r2SCAN run on Sr2CrPaS6 (space group P21/c) finished: mean spins with what they induce (Cr) = 3 μB
r²SCAN+U+rVV10 run on Tl5CrBr8 (space group Cmmm) finished: mean spins with what they induce (Cr) = 3 μB
r²SCAN+U+rVV10 run on Cs2VCl6 (space group I4/mmm) finished: mean spins with what they induce (V) = 1 μB
r2SCAN run on double perovskite LiPr2IrO6 finished: mean spins with what they induce (Ir) = 2 μB
r2SCAN run on MgCrIr2 (space group P4/mmm) finished: mean spins with what they induce (Cr) = 2.3 μB
r²SCAN+U run on CsV2MoO8 (space group P-1) finished: mean spins with what they induce (Mo) = 1 μB
r²SCAN+U run on Zn2FeSbO6 (space group R3) finished: mean spins with what they induce (Fe) = 5 μB
r2SCAN run on Sr2YFeO5 (space group Cmc21) finished: mean spins with what they induce (Fe) = 4.85 μB